Computed values

LiCd2GaSe4 [#82] / r2SCAN+rVV10 / in-plane (ab) hole effective mass: 0.87 m_e / hole mass parallel to the c-axis: 0.84 m_e
C4H17MnN3O10S [#2] / r2SCAN+U+rVV10 / hole effective mass at 2° from the b axis: 3.3 m_e / hole eff. mass (9° from bc-plane normal): 34 m_e
Rb2PbUTe4 [#10] / r2SCAN+rVV10 / hole mass along the b-axis: 0.44 m_e / m*h (∥ [101]): 22 m_e
ordered BaTe0.25S0.75 [#65] / r2SCAN+rVV10 / hole mass parallel to the c-axis: 0.38 m_e / mh* along a: 0.86 m_e / hole mass along the b-axis: 4.0 m_e
Ba2CaS2I2 [I4/mmm] / r2SCAN+rVV10 / in-plane (ab) hole effective mass: 0.59 m_e
Na3La2TiS6 [#12] / r2SCAN / hole mass along the b-axis: 7.0 m_e / hole eff. mass (12° from [101]): 23 m_e
Li4BiMnO6 [#5] / r2SCAN+U / hole mass along the b-axis: 4.6 m_e / hole mass 16° off the ab-plane normal: 4.8 m_e / hole effective mass at 16° from the a axis: 20 m_e
InBrCl4 [#15] / r2SCAN+rVV10 / hole effective mass at 2° from the a axis: 1.2 m_e / hole mass 2° off the ab-plane normal: 27 m_e / hole mass along the b-axis: 39 m_e
Tl2AgBr2Cl [Cmc21] / r2SCAN+rVV10 / hole mass along the b-axis: 1.4 m_e / hole mass parallel to the c-axis: 1.9 m_e / mh* along a: 2.3 m_e
Sr2ErGaS5 [Cmc21] / r2SCAN / hole mass along the b-axis: 0.55 m_e / mh* along a: 2.5 m_e / hole mass parallel to the c-axis: 3.1 m_e
K2PI5 [I4mm] / r2SCAN+rVV10 / in-plane (ab) hole effective mass: 1.4 m_e / hole mass parallel to the c-axis: 5.0 m_e
FeZrSbO6 [#149] / r2SCAN+U / in-plane (ab) hole effective mass: 2.7 m_e / hole mass parallel to the c-axis: 16 m_e